Calculated properties

At the AM05 level, tetragonal Ti<sub>4</sub>NiPt (P4/mmm, No. 123) shows a density of states within about 0.4 eV of the Fermi level of 0.818 states/eV per atom. According to SevenNet-0 (machine-learned potential), triclinic Cu<sub>4</sub>Sn<sub>2</sub>Te<sub>5</sub>S (P1, No. 1) has a transverse speed of sound in a polycrystal of 1.260 km/s and an elastic Debye temperature of 140.1 K. At the r2SCAN level, the (0001) face of hexagonal Hf<sub>2</sub>Se (P6<sub>3</sub>/mmc, No. 194) (12.2 Å slab) shows a density of states within about 0.2 eV of the Fermi level of 1.269 states/eV per atom. According to vdW-DF3-opt2, tetragonal SiS<sub>2</sub> (I-42d, No. 122) has an elastic constant C44 of 39.27 GPa, a Poisson's ratio (Hill average) of 0.225, a longitudinal speed of sound in a polycrystal of 5.004 km/s, a transverse speed of sound in a polycrystal of 2.981 km/s and an elastic Debye temperature of 353.1 K. According to HSE06, Ga2SbP (Pmc21) has a density of 4.993 g/cm³, a mean distance to the nearest neighbour of 2.442 Å, a mean distance from P to its 4 nearest neighbours of 2.400 Å and a mean distance from Sb to its 4 nearest neighbours of 2.625 Å. At the r2SCAN level, S substituting for O (site 2 of 2) in ScAlO3 perovskite (Pnma) (1 in 24) shows a substitution energy of 5.78 eV. According to r2SCAN+rVV10, an As<sub>S</sub> center (site 1 of 2) in triclinic GaSH (P1, No. 1) (1/8 substitution) (remark: doubtful: the cell isn't fully relaxed) has a substitution energy of 2.32 eV. At the PBEsol level, the (001) face of orthorhombic Au<sub>2</sub>Al (Pnma, No. 62) (4.4 Å slab) (remark: doubtful) shows a density of states within about 0.2 eV of the Fermi level of 0.520 states/eV per atom. At the HISS level, the ordered Rb$_{0.5}$K$_{1.5}$NaAs(11$\bar{2}$0) surface (P3m1) (10.6 Å thick layer) shows an electron affinity of 2.22 eV. At the LAK level, the (101) face of tetragonal OsAl<sub>2</sub> (I4/mmm, No. 139) (8.9 Å slab) (remark: doubtful: it includes the strain energy of another functional's geometry) shows a surface energy of 2.61 J/m². At the HSE06 level, a neutral Mo vacancy in Ti2MoSi2 (P4/mbm) (40-atom cell, from the pure elements) (remark: doubtful: it includes the strain energy of another functional's geometry) shows a formation energy of 3.19 eV. At the HSE06 level, the (11-20) face of rhombohedral Y<sub>2</sub>Ga<sub>2</sub>Se (R-3m, No. 166) (8.2 Å slab) (remark: doubtful: it includes the strain energy of another functional's geometry) shows a surface energy of 1.23 J/m². At the HSE06 level, the (001) face of orthorhombic LaAuS<sub>2</sub> (Pmma, No. 51) (11.5 Å slab) shows a calculated band gap of 1.53 eV. According to PET-OMat-S (machine-learned potential), rhombohedral Pd<sub>3</sub>C (R-3c, No. 167) has a formation energy of 0.14 eV per atom. According to PBEsol, a neutral B<sub>i</sub> center in trigonal EuMn<sub>2</sub>As<sub>2</sub> (P-3m1, No. 164) (vs. pure elements, 30 atoms/cell) has a formation energy of 0.38 eV. At the r2SCAN+D3(BJ) level, monoclinic MoReSe<sub>4</sub> (Cm, No. 8) shows a mean spacing of the layers of 6.505 Å.